Relaxed structures from a DFT study of the aqueous cleavage of the Si-O bond of Si(OH)2F-OSi(OH)3 (a cluster model of SiO2) by acid hydrolysis with H3O⁺; no further explicit waters

They can include metastable forms and fragments. Learned potentials proposed many of the starting structures.

The reactants' complex (1 F, 8 H, 7 O and 2 Si atoms, charge +1, singlet), relaxed in B3LYP-D4 in a continuum of water:
18
pbc="F F F"
O -1.104 -2.209 1.673
Si -0.461 -1.651 0.294
O -0.933 -2.741 -0.808
O 1.184 -1.492 0.368
O -0.956 -0.152 -0.064
Si -1.232 1.413 -0.238
O 0.246 2.121 -0.295
O -2.192 1.799 -1.475
F -2.021 1.947 1.044
O 2.419 0.738 0.058
H -0.973 -1.726 2.504
H -0.662 -2.649 -1.734
H 1.74 -2.267 0.549
H 0.344 3.067 -0.492
H -1.931 1.615 -2.391
H 1.635 1.373 -0.073
H 2.891 1.003 0.871
H 2.007 -0.19 0.21

The products' complex (1 F, 8 H, 7 O and 2 Si atoms, charge +1, singlet), relaxed in B3LYP-D4 in a continuum of water:
18
pbc="F F F"
O 2.853 1.462 0.633
Si 1.273 1.57 0.35
O 0.713 1.114 -1.1
O 0.742 3.041 0.721
O 0.515 0.37 1.304
Si -1.646 -1.664 -0.876
O -1.986 -3.236 -0.783
O -0.317 -1.354 -1.722
F -2.956 -1.027 -1.534
O -1.455 -0.926 0.597
H 3.352 0.645 0.473
H 0.662 1.735 -1.845
H 1.169 3.589 1.398
H -1.334 -3.873 -0.451
H 0.121 -0.476 -1.631
H -2.175 -0.897 1.251
H -0.359 -0.191 1.021
H 0.828 0.12 2.194

An intermediate (1 F, 8 H, 7 O and 2 Si atoms, charge +1, singlet), relaxed in B3LYP-D4 in a continuum of water:
18
pbc="F F F"
O 1.122 1.968 1.038
Si 0.447 1.899 -0.429
O -1.057 2.466 -0.591
O 1.333 2.716 -1.5
O 0.483 0.254 -0.936
Si -0.27 -1.215 -0.035
O 1.162 -1.909 0.285
O -1.021 -0.107 0.895
F -1.006 -1.654 -1.396
O -1.067 -2.636 0.896
H 0.685 1.548 1.795
H -1.779 1.997 -0.142
H 2.302 2.696 -1.475
H 1.975 -1.459 0.009
H 0.83 0.085 -1.834
H -1.469 -0.36 1.716
H -2.031 -2.778 0.841
H -0.637 -3.512 0.863
